Calculated properties

Calculations on PtCrO<sub>2</sub> (space group R-3m, No. 166) with r2SCAN+U yield a main component V<sub>zz</sub> of the EFG tensor at Cr of 1.44 ×10²¹ V/m², an EFG asymmetry (Cr) of 0.26, a magnitude of C<sub>Q</sub>(Cr) of 5.23 MHz, a highest pure quadrupole resonance frequency of chromium of 2.64 MHz, a main component V<sub>zz</sub> of the EFG tensor at O of 6.40 ×10²¹ V/m² and an EFG asymmetry (O) of 0.02.
With r²SCAN, we obtain for GaAm<sub>2</sub>SbO<sub>7</sub> (space group Imma, No. 74) a main component V<sub>zz</sub> of the EFG tensor at Ga of -5.04 ×10²¹ V/m², an EFG asymmetry (Ga) of 0.57, a magnitude of C<sub>Q</sub>(Ga) of 20.8 MHz, a highest pure quadrupole resonance frequency of gallium of 11.0 MHz, a main component V<sub>zz</sub> of the EFG tensor at Sb of 12.7 ×10²¹ V/m² and an EFG asymmetry (Sb) of 0.29.
With r2SCAN+rVV10, we obtain for PbSn<sub>2</sub>GeBr<sub>8</sub> (space group P2/m, No. 10) a main component V<sub>zz</sub> of the EFG tensor at Pb of -6.50 ×10²¹ V/m², an EFG asymmetry (Pb) of 0.50, a main component V<sub>zz</sub> of the EFG tensor at Sn of -1.45 ×10²¹ V/m², an EFG asymmetry (Sn) of 0.34, a main component V<sub>zz</sub> of the EFG tensor at Ge of -0.75 ×10²¹ V/m² and an EFG asymmetry (Ge) of 0.68.
Calculations on Ag<sub>2</sub>PdF<sub>8</sub> (space group C2/m, No. 12) with r²SCAN yield a main component V<sub>zz</sub> of the EFG tensor at Ag of 18.6 ×10²¹ V/m² and an EFG asymmetry (Ag) of 0.10.
Calculations on NiZrSe2 (space group P2/m) with r²SCAN yield a main component V<sub>zz</sub> of the EFG tensor at Ni of 1.83 ×10²¹ V/m², an EFG asymmetry (Ni) of 0.39, a magnitude of C<sub>Q</sub>(Ni) of 7.17 MHz and a highest pure quadrupole resonance frequency of nickel of 3.68 MHz.
Calculations on CrPS (space group P2<sub>1</sub>3, No. 198) with r²SCAN yield a main component V<sub>zz</sub> of the EFG tensor at Cr of -0.24 ×10²¹ V/m², an EFG asymmetry (Cr) of 0.00, a magnitude of C<sub>Q</sub>(Cr) of 0.867 MHz, a highest pure quadrupole resonance frequency of chromium of 0.434 MHz, a main component V<sub>zz</sub> of the EFG tensor at P of 13.8 ×10²¹ V/m² and an EFG asymmetry (P) of 0.00.
With r²SCAN, we obtain for Cu<sub>2</sub>PtGa (space group P4/mmm, No. 123) a main component V<sub>zz</sub> of the EFG tensor at Cu of -4.07 ×10²¹ V/m², an EFG asymmetry (Cu) of 0.95, a magnitude of C<sub>Q</sub>(Cu) of 21.6 MHz, a highest pure quadrupole resonance frequency of copper of 12.4 MHz, a main component V<sub>zz</sub> of the EFG tensor at Ga of 4.18 ×10²¹ V/m² and an EFG asymmetry (Ga) of 0.00.
Calculations on NaYbSe<sub>2</sub> (space group P6<sub>3</sub>/mmc, No. 194) with r2SCAN+rVV10 yield a main component V<sub>zz</sub> of the EFG tensor at Na of -0.29 ×10²¹ V/m², an EFG asymmetry (Na) of 0.01, a magnitude of C<sub>Q</sub>(Na) of 0.737 MHz, a highest pure quadrupole resonance frequency of sodium of 0.368 MHz, a main component V<sub>zz</sub> of the EFG tensor at Se of 4.00 ×10²¹ V/m² and an EFG asymmetry (Se) of 0.05.
Calculations on Ca<sub>2</sub>PtAl<sub>4</sub>Ge<sub>2</sub> (space group I4/mmm, No. 139) with r²SCAN yield a main component V<sub>zz</sub> of the EFG tensor at Ca of 0.56 ×10²¹ V/m², an EFG asymmetry (Ca) of 0.00, a magnitude of C<sub>Q</sub>(Ca) of 0.549 MHz, a highest pure quadrupole resonance frequency of calcium of 0.118 MHz, a main component V<sub>zz</sub> of the EFG tensor at Al of 3.47 ×10²¹ V/m² and an EFG asymmetry (Al) of 0.85.
Calculations on WSb<sub>2</sub>O<sub>6</sub> (space group P2<sub>1</sub>, No. 4) with r²SCAN yield a main component V<sub>zz</sub> of the EFG tensor at W of -25.9 ×10²¹ V/m² and an EFG asymmetry (W) of 0.87.
With r2SCAN+rVV10, we obtain for K2Y2ZrS6 (space group C2/m) a main component V<sub>zz</sub> of the EFG tensor at Zr of -1.05 ×10²¹ V/m², an EFG asymmetry (Zr) of 0.22, a magnitude of C<sub>Q</sub>(Zr) of 4.49 MHz and a highest pure quadrupole resonance frequency of zirconium of 1.33 MHz.
Calculations on CTAS (CTAS) with r²SCAN yield a main component V<sub>zz</sub> of the EFG tensor at Si of -2.65 ×10²¹ V/m² and an EFG asymmetry (Si) of 0.00.
With r²SCAN, we obtain for Y<sub>4</sub>Rh<sub>3</sub>Ga<sub>16</sub> (space group P4/mmm, No. 123) a main component V<sub>zz</sub> of the EFG tensor at Y of 2.31 ×10²¹ V/m² and an EFG asymmetry (Y) of 0.61.
Calculations on Lu<sub>2</sub>Sc<sub>3</sub>S<sub>6</sub> (space group C2/m, No. 12) with r²SCAN yield a main component V<sub>zz</sub> of the EFG tensor at Lu of 0.91 ×10²¹ V/m², an EFG asymmetry (Lu) of 0.08, a magnitude of C<sub>Q</sub>(Lu) of 76.4 MHz and a highest pure quadrupole resonance frequency of lutetium of 16.4 MHz.
Calculations on Y<sub>6</sub>As<sub>3</sub>P<sub>2</sub>Te (space group C2/m, No. 12) with r²SCAN yield a main component V<sub>zz</sub> of the EFG tensor at P of -0.24 ×10²¹ V/m², an EFG asymmetry (P) of 0.45, a main component V<sub>zz</sub> of the EFG tensor at Te of -1.48 ×10²¹ V/m² and an EFG asymmetry (Te) of 0.94.
Calculations on YCuP (space group P-6m2, No. 187) with r²SCAN yield a main component V<sub>zz</sub> of the EFG tensor at P of -1.39 ×10²¹ V/m² and an EFG asymmetry (P) of 0.00.